* W12C12H [P-6m2]: DFT (r2SCAN) magnetic moment 0.00 μ_B/atom
* MgZnS2 [F-43m]: hybrid DFT (HSE06) magnetic moment 0.00 μ_B/atom
* orthorhombic EuCo5 [Cmcm]: DFT (r2SCAN) magnetic moment 0.28 μ_B/atom
* monoclinic Li6Rh4Pt8Ge3Si3 [C2/m]: r2SCAN+rVV10 magnetic moment 0.00 μ_B/atom
* monoclinic Ac3BiS3 [Cc]: r2SCAN+rVV10 magnetic moment 0.00 μ_B/atom
* monoclinic Cs15NaPd8I16Cl32 [Cm]: HSEsol magnetic moment 0.00 μ_B/atom
* monoclinic Nb24As17S10 [Cm]: DFT (r2SCAN) (remark: the magnetic order is undecided) magnetic moment 0.04 μ_B/atom
* cubic Zn3N2 [Ia-3]: hybrid DFT (HSE06) magnetic moment 0.00 μ_B/atom
* hexagonal Mn5Ge3B [P6_3/mcm]: DFT (r2SCAN) magnetic moment 1.47 μ_B/atom
* tetragonal AgCuZnGeS4 [I-4]: hybrid DFT (HSE06) magnetic moment 0.00 μ_B/atom
* monoclinic Pd3AsS5 [P2_1/c]: DFT (r2SCAN) magnetic moment 0.00 μ_B/atom
* monoclinic Mg2NbN3 [P2_1/c]: DFT (r2SCAN) magnetic moment 0.00 μ_B/atom
* tetragonal Nb4Pt4In3Ga [I-42m]: r2SCAN+rVV10 magnetic moment 0.00 μ_B/atom
* cubic HgGa2F6 [Fd-3m]: r2SCAN+rVV10 magnetic moment 0.00 μ_B/atom
* orthorhombic RhSn10Ge4SbO32 [Fmm2]: hybrid DFT (HSE06) magnetic moment 0.00 μ_B/atom
* La5ThW2O13Cl5 [P-1]: r2SCAN+rVV10 magnetic moment 0.00 μ_B/atom
* trigonal Ni5Ag3ZnIn9Sn2 [P3m1]: DFT (r2SCAN) magnetic moment 0.00 μ_B/atom
* cubic Ba2YNbO6 [Fm-3m]: DFT-PBEsol magnetic moment 0.00 μ_B/atom
* LiMnSe2 [I-42d]: DFT (r2SCAN) magnetic moment 1.00 μ_B/atom
* rhombohedral YSc4N5 [R-3m]: DFT (r2SCAN) magnetic moment 0.00 μ_B/atom
* triclinic Gd8Ti4O19 [P-1]: DFT (r2SCAN) (remark: the magnetic order is undecided) magnetic moment 0.00 μ_B/atom
* HfCu2P2 [P-3m1]: DFT (r2SCAN) magnetic moment 0.00 μ_B/atom
* cubic BeWO4 [F-43m]: hybrid DFT (HSE06) magnetic moment 0.00 μ_B/atom
* monoclinic MgAl3SnN5 [P2_1]: DFT (r2SCAN) magnetic moment 0.00 μ_B/atom
* triclinic Ni3CoO6 [P-1]: DFT (r2SCAN) magnetic moment 0.30 μ_B/atom
* orthorhombic La2BiTaO7 [Cmcm]: r2SCAN+rVV10 magnetic moment 0.00 μ_B/atom
* trigonal FeCoPd10 [P3m1]: DFT (r2SCAN) magnetic moment 0.77 μ_B/atom
* rhombohedral BSe [R3m]: vdW-DF-cx magnetic moment 0.00 μ_B/atom
* tetragonal Pd2Hg2Al [I4/mmm]: DFT (r2SCAN) magnetic moment 0.00 μ_B/atom
* hexagonal RbGd2H2S2 [P6_3/mmc]: DFT (r2SCAN) (remark: the magnetic order is undecided) magnetic moment 2.11 μ_B/atom
* Ge3Se5 [P-3m1]: DFT-PBEsol magnetic moment 0.00 μ_B/atom
* monoclinic Sr7Bi2S10 [C2]: r2SCAN+rVV10 magnetic moment 0.00 μ_B/atom